Computed values

antipolar o-Hf<sub>0.5</sub>Zr<sub>0.5</sub>O<sub>2</sub> (Pbca) with Ge substituted at 6.25% of the cation sites, epitaxially strained to the (001) plane of the polar phase at +2% biaxial strain, in its own lowest-energy orientation, single Hf<sub>15</sub>Zr<sub>15</sub>Ge<sub>2</sub>O<sub>64</sub> SQS by r2SCAN+rVV10 -> mean Bader charge of Ge 2.46 e, mean Bader charge of Hf 2.73 e, mean Bader charge of Zr 2.69 e, mean Bader charge of O -1.35 e